{"formula": "Ba2NiBi5", "sg": "I4mm", "xc": "r2SCAN+rVV10", "mean atoms-in-molecules (AIM) basin volume for Ba [Å³]": 29.1, "mean atoms-in-molecules (AIM) basin volume for Ni [Å³]": 21.3, "mean atoms-in-molecules (AIM) basin volume for Bi [Å³]": 38.1}
{"formula": "In7Bi3", "sg": "Cmmm", "xc": "r2SCAN+rVV10", "In–In nearest-neighbor distance [Å]": 3.12, "Bi–Bi nearest-neighbor distance [Å]": 3.23, "NN In–Bi separation [Å]": 3.32}
{"formula": "Ca2PdGa3Al4", "sg": "P-4m2", "xc": "r2SCAN", "per-atom electron population of the occupied Pd(4d) states": 9.4, "occupied Pd 4d band center relative to the Fermi level [eV]": -3.57, "per-atom electron population of the occupied Ga(4s) states": 1.1, "occupied Ga 4s band center relative to the Fermi level [eV]": -6.99, "per-atom electron population of the occupied Ga(4p) states": 2.6, "occupied Ga 4p band center relative to the Fermi level [eV]": -3.10}
{"formula": "Rb2TlZnCl5", "sg": "I4/mcm", "xc": "r2SCAN+SOC", "valence-band spin splitting [meV]": 0.00, "α (VB spin splitting) [eV Å]": 0.00, "CB spin splitting [meV]": 0.00, "conduction-band spin-splitting coefficient α [eV Å]": 0.00}
{"formula": "BaW6O18", "sg": "P6mm", "xc": "r2SCAN+U", "mean atoms-in-molecules (AIM) basin volume for Ba [Å³]": 29.1, "mean atoms-in-molecules (AIM) basin volume for W [Å³]": 8.8, "mean atoms-in-molecules (AIM) basin volume for O [Å³]": 14.4}
{"formula": "EuTiO3Cl", "sg": "C2/m", "xc": "HSE06", "computed Eg^dir [eV]": 3.12}
{"formula": "Cs2CaCdBi2", "sg": "P-4m2", "xc": "r2SCAN+rVV10", "band gap pressure coefficient [meV/GPa]": 105, "computed band gap volume deformation potential [eV]": -2.04, "computed change in the smallest direct energy gap per unit volumetric strain [eV]": -2.58, "inverse volume compressibility [GPa]": 19.4}
{"formula": "NaScCr2O8·2H2O", "sg": "C2/c", "xc": "r2SCAN", "computed bandgap energy [eV]": 3.07}
{"formula": "Y3CoCu", "sg": "C2/m", "xc": "r2SCAN", "maximum local spin magnetic moment μ_spin within a sphere [μ_B]": 1.05}
{"formula": "Cr6AlP", "sg": "Pm-3", "xc": "r2SCAN", "heat of formation [eV atom⁻¹]": -0.06}
{"formula": "Sr3Cu2Ga7", "sg": "R-3m", "xc": "r2SCAN", "400–700 nm absorption cross section per volume of a sphere in water in the small-particle limit [μm²/μm³]": 17, "700–1350 nm absorption cross section per volume of a sphere in water in the small-particle limit [μm²/μm³]": 3.9}
{"formula": "Y2CoNiGe4", "sg": "Amm2", "xc": "r2SCAN", "cell volume per atom [Å3/atom]": 17.6}
{"formula": "Ba2AgNpSe5", "sg": "Cmc21", "xc": "r2SCAN+rVV10", "normalized first moment of the occupied Np 5f projected density of states about the VBM [eV]": -1.22, "per-atom electron population of the occupied Se(4p) states": 4.8, "normalized first moment of the occupied Se 4p projected density of states about the VBM [eV]": -2.04}
{"formula": "La6CoBr10", "sg": "P-1", "xc": "r2SCAN+rVV10", "electron DOS mass mde [m_0]": 8.3, "effective density of states for electrons at T = 300 K [per cm³]": 6e+20, "energy distance to the next-lowest conduction band with the same spin orientation [eV]": 0.00, "hole eff. mass [m_0]": 12, "valence band DOS mass [m_0]": 5.2, "effective valence band density of states (300 K) [per cm³]": 3e+20}
{"formula": "NaPdBr4", "sg": "P21/c", "xc": "HSE06", "max. abs. magnetic moment per Pd atom (within atomic spheres) [μ_B]": 0.53, "max. abs. magnetic moment per Br atom (within atomic spheres) [μ_B]": 0.16}
{"formula": "Mn2Rh6B", "sg": "Fm-3m", "xc": "r2SCAN", "400–700 nm absorption cross section per volume of a sphere in water in the small-particle limit [μm²/μm³]": 14, "700–1350 nm absorption cross section per volume of a sphere in water in the small-particle limit [μm²/μm³]": 3.0}
{"formula": "YRhCuGe2", "sg": "I-4m2", "xc": "r2SCAN", "interband contribution to ε2 at 0.5 eV": 51, "interband contribution to ε2 at 0.75 eV": 40, "interband contribution to ε2 at 1 eV": 33, "interband contribution to ε2 at 1.25 eV": 17, "interband contribution to ε2 at 1.5 eV": 11, "interband contribution to ε2 at 2 eV": 9.5}
{"formula": "struvite-type RbMgPO4·6H2O", "xc": "r2SCAN+rVV10 shifted to the HSE06 gap", "optical absorption edge at 1 μm⁻¹ (direct transitions only) [eV]": 7.97, "computed energy difference ΔE (absorption onset minus band gap) [eV]": 1.28, "optical absorption edge at 10 μm⁻¹ (direct transitions only) [eV]": 8.42, "linear absorption coefficient (direct transitions, 589 nm) [per μm]": 0.00, "photovoltaic efficiency limit of a 0.5 μm film from direct optical transitions [%]": 0.0}
{"formula": "Tb9Sb5O5", "sg": "P4/n", "xc": "r2SCAN", "interband contribution to ε2 at 3 eV": 9.0, "interband contribution to ε2 at 5 eV": 8.8}
{"formula": "BaAg2Se2", "sg": "Pnma", "xc": "r2SCAN+rVV10 shifted to the HSE06 gap", "long-wavelength refractive index": 2.81, "optical dielectric constant": 7.90, "n at 589 nm": 3.09, "birefringence Δn at long wavelengths": 0.109, "birefringence at 589 nm": 0.569, "optical absorption edge at 1 μm⁻¹ (direct transitions only) [eV]": 1.21}
{"formula": "TaRhAu2", "sg": "I-4m2", "xc": "r2SCAN", "400–700 nm absorption cross section per volume of a sphere in water in the small-particle limit [μm²/μm³]": 8.6, "700–1350 nm absorption cross section per volume of a sphere in water in the small-particle limit [μm²/μm³]": 4.0}
{"formula": "Ba2SrIn", "sg": "I-4", "xc": "r2SCAN", "mean atoms-in-molecules (AIM) basin volume for Ba [Å³]": 43.2, "mean atoms-in-molecules (AIM) basin volume for Sr [Å³]": 36.5, "mean atoms-in-molecules (AIM) basin volume for In [Å³]": 71.9}
{"formula": "Ta3FeB7", "sg": "Cmcm", "xc": "r2SCAN", "density of states at the Fermi level [per eV per atom]": 0.22}
{"formula": "HfTcFeSb", "sg": "F-43m", "xc": "r2SCAN", "per-atom electron population of the occupied Sb(5s) states": 1.4, "normalized first moment of the occupied Sb 5s projected density of states about the VBM [eV]": -11.33, "per-atom electron population of the occupied Sb(5p) states": 3.3, "normalized first moment of the occupied Sb 5p projected density of states about the VBM [eV]": -5.19}
{"formula": "VNi7", "sg": "Fm-3m", "xc": "r2SCAN", "interband contribution to ε2 at 0.5 eV": 104, "interband contribution to ε2 at 0.75 eV": 112, "interband contribution to ε2 at 1 eV": 75, "interband contribution to ε2 at 1.25 eV": 59, "interband contribution to ε2 at 1.5 eV": 52, "interband contribution to ε2 at 2 eV": 28}
{"formula": "BaAuS6", "sg": "P-1", "xc": "r2SCAN+rVV10", "stiffness matrix element C24 [GPa]": 0.5, "stiffness matrix element C25 [GPa]": -0.9, "stiffness matrix element C26 [GPa]": -1.5, "stiffness matrix element C34 [GPa]": 7.2, "stiffness matrix element C35 [GPa]": -1.0, "stiffness matrix element C36 [GPa]": 5.6}
{"formula": "Y4Pd3Sn", "sg": "Pmm2", "xc": "r2SCAN", "per-atom electron population of the occupied Sn(5p) states": 3.1, "occupied Sn 5p band center relative to the Fermi level [eV]": -2.34}
{"formula": "RbInAs", "sg": "C2/m", "xc": "r2SCAN+rVV10 shifted to the HSE06 gap", "long-wavelength refractive index": 2.97, "optical dielectric constant": 8.80, "n at 589 nm": 3.48, "birefringence Δn at long wavelengths": 0.446, "birefringence at 589 nm": 0.672, "optical absorption edge at 1 μm⁻¹ (direct transitions only) [eV]": 1.23}
{"formula": "Ra2OsO5(OH)", "sg": "Cm", "xc": "r2SCAN", "net spin moment [μB/atom]": 0.00}
{"formula": "Sr2CuZn2Sb3", "sg": "P63/mmc", "xc": "r2SCAN+rVV10", "NN Cu–Sb separation [Å]": 2.59, "NN Zn–Sb separation [Å]": 2.69, "NN Sr–Sb separation [Å]": 3.32}
{"formula": "YMo2Fe10", "sg": "Immm", "xc": "r2SCAN", "Mo–Mo nearest-neighbor distance [Å]": 2.35, "Fe–Fe nearest-neighbor distance [Å]": 2.42, "NN Y–Fe separation [Å]": 2.98}
{"formula": "Hf3Ir2Au3", "sg": "P-62m", "xc": "r2SCAN", "heat of formation [eV atom⁻¹]": -0.76}